Simulation summary

When Mg on Hf's site in HfZrO4 [P-4m2] is calculated with r²SCAN, against HSE06's band edges, the defect's donor level, below the conduction-band bottom is 5.30 eV, the defect's acceptor level, above the valence-band top is 1.48 eV and the defect's deepest level, from the nearer band edge is 1.48 eV.
We ran r²SCAN+rVV10, against HSE06's band edges on In-site vanadium in monoclinic InHg₂AgS₄ [Cm] and found that its defect's donor level, below the conduction-band bottom is 0.29 eV, its defect's deepest level, from the nearer band edge is 0.29 eV, its peak of the defect's emission is 0.18 eV and its defect's classical barrier to capture is 0.04 eV.
When Cᵢ in orthorhombic AgPS [Pnma] is calculated with r²SCAN, against HSE06's band edges, the defect's donor level, below the conduction-band bottom is 0.83 eV, the defect's acceptor level, above the valence-band top is 0.31 eV and the defect's deepest level, from the nearer band edge is 0.31 eV.
When Coᵢ in orthorhombic BeGeN₂ [Pna2₁] is calculated with r²SCAN, against HSE06's band edges, the defect's donor level, below the conduction-band bottom is 1.59 eV, the defect's acceptor level, above the valence-band top is 3.72 eV and the defect's deepest level, from the nearer band edge is 1.59 eV.
When Sb_Sn in orthorhombic Sn₂Ca₃O₇ [Cmc2₁] is calculated with r²SCAN, against HSE06's band edges, the defect's donor level, below the conduction-band bottom is 0.55 eV and the defect's deepest level, from the nearer band edge is 0.55 eV.
When Hᵢ in cubic SnRhNb [F4̄3m] is calculated with a hydrogen-like model (on r²SCAN+rVV10's band mass) (remark: a hydrogen-like estimate), the defect's donor level, below the conduction-band bottom is 0.00 eV and the defect's deepest level, from the nearer band edge is 0.00 eV.
When Niᵢ in monoclinic SnCdCu₂SeS₃ [Cm] is calculated with r²SCAN, against HSE06's band edges, the defect's donor level, below the conduction-band bottom is 0.38 eV and the defect's deepest level, from the nearer band edge is 0.38 eV.
We ran r²SCAN+rVV10, against HSE06's band edges on Ag on Hg's site in cinnabar (HgS) [P3221] and found that its defect's donor level, below the conduction-band bottom is 2.07 eV, its defect's acceptor level, above the valence-band top is 0.75 eV and its defect's deepest level, from the nearer band edge is 0.75 eV.
We ran r²SCAN+rVV10, against HSE06's band edges on Ti_V in monoclinic V₂O₅ [C2/m] and found that its defect's donor level, below the conduction-band bottom is 1.67 eV, its defect's acceptor level, above the valence-band top is 1.47 eV, its defect's deepest level, from the nearer band edge is 1.47 eV, its peak of the defect's emission is 0.75 eV and its defect's classical barrier to capture is 0.13 eV.
We ran r²SCAN+rVV10, against HSE06's band edges on Mo_C in rhombohedral C60 polymer (C) and found that its defect's donor level, below the conduction-band bottom is 0.58 eV, its defect's deepest level, from the nearer band edge is 0.58 eV, its peak of the defect's emission is 0.68 eV and its defect's classical barrier to capture is 1.88 eV.
We ran r²SCAN+rVV10, against HSE06's band edges on Nb on Se's site in Au2(SeO3)2(SeO4) [Cmc21] and found that its defect's donor level, below the conduction-band bottom is 0.67 eV and its defect's deepest level, from the nearer band edge is 0.67 eV.
When Nᵢ in tetragonal Sn₂BeMgP₄ [I4̄] is calculated with r²SCAN, against HSE06's band edges, the defect's donor level, below the conduction-band bottom is 1.59 eV, the defect's acceptor level, above the valence-band top is 0.97 eV and the defect's deepest level, from the nearer band edge is 0.91 eV.
When Agᵢ in rhombohedral BeZn₃S₄ [R3m] is calculated with r²SCAN, against HSE06's band edges, the defect's donor level, below the conduction-band bottom is 0.81 eV and the defect's deepest level, from the nearer band edge is 0.81 eV.
We ran r²SCAN+rVV10, against HSE06's band edges on Ge on Se's site in Mg4ZnSe5 [R3m] and found that its defect's donor level, below the conduction-band bottom is 1.89 eV, its defect's acceptor level, above the valence-band top is 2.24 eV and its defect's deepest level, from the nearer band edge is 1.16 eV.
When Niᵢ in weberite-type TaLa₃O₇ is calculated with r²SCAN, against HSE06's band edges, the defect's donor level, below the conduction-band bottom is 1.33 eV and the defect's deepest level, from the nearer band edge is 1.65 eV.
We ran r²SCAN, against HSE06's band edges on interstitial Ag in orthorhombic Y2TiO5 [Pnma] and found that its defect's donor level, below the conduction-band bottom is 1.21 eV, its defect's deepest level, from the nearer band edge is 1.21 eV and its defect's acceptor level, above the valence-band top is 3.97 eV.
When Li_Sc in B-type Sc₂O₃ is calculated with r²SCAN, against HSE06's band edges, the defect's donor level, below the conduction-band bottom is 4.29 eV, the defect's acceptor level, above the valence-band top is 1.06 eV and the defect's deepest level, from the nearer band edge is 1.09 eV.
When Nᵢ in zincblende InAs is calculated with r²SCAN+rVV10, against HSE06's band edges, the defect's donor level, below the conduction-band bottom is 0.28 eV and the defect's deepest level, from the nearer band edge is 0.14 eV.
We ran r²SCAN, against HSE06's band edges on Fᵢ in orthorhombic MgCa₃O₄ [Cmmm] and found that its defect's donor level, below the conduction-band bottom is 3.42 eV, its defect's acceptor level, above the valence-band top is 2.19 eV and its defect's deepest level, from the nearer band edge is 2.19 eV.
We ran a hydrogen-like model (on r²SCAN+rVV10's band mass) on Liᵢ in cubic Cd₈Te₇Se [F4̄3m] (remark: a hydrogen-like estimate) and found that its defect's donor level, below the conduction-band bottom is 0.01 eV and its defect's deepest level, from the nearer band edge is 0.01 eV.
We ran r²SCAN+rVV10, against HSE06's band edges on interstitial Fe in WSe2 [P63/mmc] (remark: relaxed again to a volume 9% larger than its try's) and found that its defect's donor level, below the conduction-band bottom is 0.50 eV, its defect's acceptor level, above the valence-band top is 1.37 eV and its defect's deepest level, from the nearer band edge is 0.50 eV.
We ran r²SCAN, against HSE06's band edges on Pᵢ in rankinite (Ca₃Si₂O₇) and found that its defect's donor level, below the conduction-band bottom is 2.69 eV, its defect's acceptor level, above the valence-band top is 3.74 eV and its defect's deepest level, from the nearer band edge is 2.98 eV.
We ran r²SCAN, against HSE06's band edges on Cr on Si's site in 6H-SiC [P63mc] and found that its defect's donor level, below the conduction-band bottom is 2.39 eV, its defect's acceptor level, above the valence-band top is 2.65 eV and its defect's deepest level, from the nearer band edge is 0.53 eV.
When Zr_Ta in Aurivillius-phase Ta₂Bi₂SrO₉ [Cmc2₁] is calculated with r²SCAN, against HSE06's band edges, the defect's donor level, below the conduction-band bottom is 2.95 eV, the defect's deepest level, from the nearer band edge is 0.80 eV and the defect's acceptor level, above the valence-band top is 0.80 eV.